[PBEsol] AgCu2AsSe4 (P-42m) (remark: without LO-TO splitting): highest zone-center phonon = 202 cm-1